| compound | case | functional | remark | total energy difference with respect to the wurtzite-phase film [meV per formula unit] |
|---|---|---|---|---|
| layered hexagonal phase of AlN with zirconium on 6.25% of the cation sites and a compensating cation-vacancy concentration of 2.08% of those sites, constrained to stay flat | in-plane lattice fixed to that of wurtzite (0001) at -1% biaxial strain, one Al44Zr3N48 special quasirandom structure | HSE06 on r²SCAN+rVV10 geometries | not checked against measurements | 391.5 |